Computed values

Calculations on an Y dopant on a Ge site (Y_Ge) in rutile germania (charge +1, spin 1, about C2v symmetry, nucleus: Ge with 6 O at 1.88 to 1.92 Å, 4.3 Å from the atom with the most spin, mean of 4 alike) with PBEsol on HSE06 geometries (remark: not a gapped ground state in this method) yield a ⁷³Ge quadrupolar coupling constant of 15.8 MHz and a spin density integrated over the atom's Voronoi cell of -0.001 electrons.